gaseous MoS, name: molybdenum monosulfide by ωB97M-V//ωB97X-D3(BJ) (remark: not checked against measurements) → adiabatic ionization energy 7.34 eV, vertical electron affinity EA_v 1.44 eV, electron affinity E(optimized neutral) − E(optimized anion) 1.55 eV, VDE (anion) 1.61 eV
sublimation Ti2(OiPr)4Cl4(s) → Ti2(OiPr)4Cl4(g), molecular crystal, space group P21/c, Z = 2 in the primitive cell by rev-vdW-DF2 (remark: this method missed its lab check on differences between like compounds; probably too high, as the crystal has no thermal expansion or disorder; a very soft mode may overstate the entropy and pressure) → ΔS_subl (T = 298 K, P = 1 bar) 260 J/(mol K)
the aqueous equilibrium [TiO(OH)3]⁻ + H2O ⇌ [TiO(OH)4]²⁻ + H⁺ by r2SCAN-D4/SMD//B3LYP-D4 with 12 explicit outer waters (remark: the same calculation in ωB97M-V/SMD missed its lab check; the method's mean absolute error on like measurements is 2.6 log units) → ionisation constant pKa at 25 °C 8.3
bare (010) surface of NiSi (space group Pnma, b < a and b < c), C atom (in C5MoO5; bonded to O and Mo; one of 5 alike) of reacted Mo(CO)6 (split into C5MoO5 (on Ni and Si) and CO (on Ni)), adsorbed at a surface density of 0.89 × 10¹⁴ per cm² by r2SCAN on r2SCAN+rVV10 geometries (remark: the thin slab distorts; the surface is metastable, as it has a lower form; other products may be lower) → net Bader charge of the carbon atom in the ground state 0.85 e, Bader atomic charge q(C) in the core-hole final state, hole charge counted 0.21 e, gain in QTAIM electron population of the adsorbate due to the core hole (exaggerates the charge transfer) 0.89, spread of the C 1s initial-state shifts across like atoms (highest minus lowest) 0.08 eV
bare Cu(111) versus amorphous SiO2 with 4.1 OH per nm², initial uptake of HfI4 after the inhibitor (dimethylamino)trimethylsilane (100 Pa; a layer with a one-molecule gap in each cell wherever it stays), precursor at 10 Pa by transition-state theory on optB88-vdW//r2SCAN+rVV10 (no better than guessing on published processes) (remark: r2SCAN+rVV10 missed its lab check on sticking probabilities; first steps on ideal surfaces, not a film's selectivity; one patch of a glass that a learned potential made; the reference surface relaxed to a lower form; the slab has a lower form; this approach missed its lab check on selectivity; uptake on Cu(111) may be too high; uptake on SiO2 may be too high) → log10 of the Cu(111)/SiO₂ uptake rate ratio at 150 °C 2.3, log10 of the Cu(111)/SiO₂ uptake rate ratio at 250 °C 2.8
bare Cu(111), reaction [C6H13S]* + Hf(NMe2)4 → NMe2* + [C6H13S]Hf(NMe2)3 (Hf(NMe2)4 = tetrakis(dimethylamido)hafnium) at a full inhibitor layer of hexanethiol (bound by HexSH → C6H13S* + ½ H2; 6.1 per nm²), less one molecule per cell,, 1.48 nm² cell by optB88-vdW//r2SCAN+rVV10 (remark: not checked against measurements; from a constrained structure, not a true saddle) → saddle-point energy relative to the isolated reactants 5.06 eV, transition-state energy relative to the adsorbed state 5.87 eV
(2×1)-reconstructed Si(100) surface with each dimer capped by one NH₂ and one H and all NH₂ on the same side of the row, band of the Si-H stretch of SiH bonded to three Si (one mode per cell) at the reacting site after the step N-H* + SiMe3(NMe2) → N-SiMe3* + HNMe2, lateral cell size 1.2 nm² by GGA-PBEsol (remark: the product may have lower forms) → harmonic frequency 2082 cm⁻¹
gas-phase H₂O activation by W(CO)₅ through oxidative addition to yield WH(OH)(CO)₅ by ωB97X-D3(BJ) → atomic charge of W in the first reactant from Hirshfeld population analysis 0.13 e, internuclear distance of the reacting O–H bond in the second reactant 0.96 Å, Mayer's bond order for the reacting oxygen-hydrogen bond in the second-listed reactant 1.00, charge on the oxygen centre in the second reactant by Hirshfeld partitioning -0.33 e